Simulation summary

Ge vacancy in MgGa2GeN4 (space group I-42m) was studied in r²SCAN with HSE06 band edges (remark: further charges may be stable), where its (4+/3+) level relative to the valence band maximum equals 0.58 eV, its (4+/3+) level's depth below the conduction band minimum equals 2.85 eV, its (3+/2+) level relative to the valence band maximum equals 0.88 eV, its (3+/2+) level's depth below the conduction band minimum equals 2.55 eV, its (2+/1+) level relative to the valence band maximum equals 1.16 eV and its (2+/1+) level's depth below the conduction band minimum equals 2.26 eV.
Lithium-site cobalt (CoLi) in LiCa7Ge3H3 (space group Pnma, orthorhombic) was studied in r²SCAN with HSE06 band edges (remark: further charges may be stable), where its (1+/0) level relative to the valence band maximum equals 0.26 eV, its (1+/0) level's depth below the conduction band minimum equals 0.98 eV, its (0/1-) level relative to the valence band maximum equals 1.11 eV and its (0/1-) level's depth below the conduction band minimum equals 0.13 eV.
Within PBE0, the lithium–sulfur complex (Li_i–S_O) in monoclinic hafnium(IV) oxide (remark: some electrons of S_O–Li_i(0) may be the host's own; some electrons of S_O–Li_i(-1) may be the host's own; a level of S_O–Li_i may be missing) is found to have a (0/1-) level relative to the valence band maximum of 5.66 eV.
Antisite lanthanum on the barium sublattice (LaBa) in BaLa2PtO5 (space group P4/mbm, tetragonal) was studied in DD-RSH-CAM, where its (1+/1-) level relative to the valence band maximum equals 3.78 eV and its (1+/1-) level's depth below the conduction band minimum equals 0.81 eV.
The hydrogen–zinc complex (H_i–Zn_Ga) in gallium monophosphide was studied in HSE, where its (0/2-) level relative to the valence band maximum equals 1.96 eV and its (0/2-) level's depth below the conduction band minimum equals 0.28 eV.
Within r²SCAN with HSE06 band edges, La vacancy in LaGeBO5 (space group P31) (remark: further charges may be stable) is found to have a (1+/1-) level relative to the valence band maximum of 1.40 eV, a (1+/1-) level's depth below the conduction band minimum of 4.69 eV, a (2-/3-) level relative to the valence band maximum of 2.11 eV and a (2-/3-) level's depth below the conduction band minimum of 3.98 eV.
Calcium-site terbium (TbCa) in calcium magnesium silicide (space group Pnma, orthorhombic) was studied in r²SCAN with HSE06 band edges (remark: 4f levels left out), where its (1+/0) level relative to the valence band maximum equals 0.28 eV and its (1+/0) level's depth below the conduction band minimum equals 0.01 eV.
An yttrium monovacancy (VY) in Y3ScO6 (space group R-3, rhombohedral) was studied in HSE, where its (1+/0) level relative to the valence band maximum equals 1.21 eV and its (1+/0) level's depth below the conduction band minimum equals 4.98 eV.
The copper–boron complex (Cu_i–B_Si) in α-quartz silicon(IV) oxide (space group P3221, trigonal) was studied in r²SCAN (remark: the host may rearrange around B_Si–Cu_i(-2)), where its (0/2-) level relative to the valence band maximum equals 5.70 eV.
Sulfur-site nitrogen (NS) in Y3CuGeS7 (space group P63, hexagonal) (site 2b at 1/3 2/3 0.79) was studied in HSE (remark: further charges may be stable), where its (0/1-) level relative to the valence band maximum equals 0.64 eV and its (0/1-) level's depth below the conduction band minimum equals 2.22 eV.
Within DD-RSH-CAM, a silicon interstitial (Si_i) in olivine-type calcium thiosilicate is found to have a (4+/2+) level relative to the valence band maximum of 1.44 eV, a (4+/2+) level's depth below the conduction band minimum of 3.84 eV, a (2+/1+) level relative to the valence band maximum of 2.59 eV, a (2+/1+) level's depth below the conduction band minimum of 2.69 eV, a (1+/0) level relative to the valence band maximum of 2.67 eV and a (1+/0) level's depth below the conduction band minimum of 2.62 eV.
Calcium-site sodium (NaCa) in cotunnite-type calcium difluoride was studied in r²SCAN with HSE06 band edges (remark: further charges may be stable), where its (0/1-) level relative to the valence band maximum equals 2.53 eV and its (0/1-) level's depth below the conduction band minimum equals 7.49 eV.